the gas-phase dissociation AlMe2(NMe3)⁻ → AlMe(NMe3) + CH3⁻ by ωB97M-V//ωB97X-D3(BJ) (remark: not checked against measurements) -> fragmentation energy at 0 K 2.38 eV
the gas-phase dissociation TMCTS⁺ → C3H13O4Si4⁺ (SMILES C[SiH]1O[SiH]O[SiH](C)O[SiH](C)O1) (rearranged) + CH3, parent molecule: 2,4,6,8-tetramethylcyclotetrasiloxane by ωB97M-V//ωB97X-D3(BJ) (remark: not checked against measurements) -> fragmentation energy at 0 K 0.16 eV
gas-phase dissociation As(iPr)Cl2⁺ → AsCl2⁺ + iPr by ωB97M-V//ωB97X-D3(BJ) (remark: not checked against measurements) -> fragmentation energy at 0 K 2.07 eV
gas-phase fragmentation of the PO$_2$Br⁻ anion to O⁻ and neutral POBr by ωB97M-V//ωB97X-D3(BJ) (remark: not checked against measurements) -> fragmentation energy at 0 K 5.59 eV
gas-phase dissociation ZrF(NMe2)⁻ → ZrF⁻ + NMe2 by ωB97M-V//ωB97X-D3(BJ) (remark: not checked against measurements) -> fragmentation energy at 0 K 3.66 eV
gas-phase dissociation Zr(MeCp)2(OMe)⁺ → Zr(MeCp)(OMe)⁺ + MeCp by ωB97M-V//ωB97X-D3(BJ) (remark: not checked against measurements) -> fragmentation energy at 0 K 4.55 eV
gas-phase dissociation InMe(OSiMe3)⁻ → InMe + OSiMe3⁻ by ωB97M-V//ωB97X-D3(BJ) (remark: not checked against measurements) -> fragmentation energy at 0 K 1.70 eV
OCH$_2$CF$_3$ neutral loss (TaCl$_4$(OCH$_2$CF$_3$)⁻ → TaCl$_4$⁻, gas phase) by ωB97M-V//ωB97X-D3(BJ) (remark: not checked against measurements; a ground state's spin is unsure) -> fragmentation energy at 0 K 4.54 eV
HfF$_3$(OH)⁺ → F⁺ + HfF$_2$(OH) in the gas phase by ωB97M-V//ωB97X-D3(BJ) (remark: not checked against measurements) -> fragmentation energy at 0 K 12.38 eV
gas-phase dissociation SiEtF3⁻ → SiEtF2⁻ + F by ωB97M-V//ωB97X-D3(BJ) (remark: not checked against measurements; the ion is at best metastable; a dipole-bound anion wouldn't show in this basis) -> fragmentation energy at 0 K 4.40 eV
gas-phase dissociation SnCl3(OiPr)⁻ → SnCl2(OiPr) + Cl⁻ by ωB97M-V//ωB97X-D3(BJ) (remark: not checked against measurements) -> fragmentation energy at 0 K 2.25 eV
gas-phase fragmentation of the GaHI$_2$⁻ anion to I⁻ and neutral GaHI by ωB97M-V//ωB97X-D3(BJ) (remark: not checked against measurements) -> fragmentation energy at 0 K 1.61 eV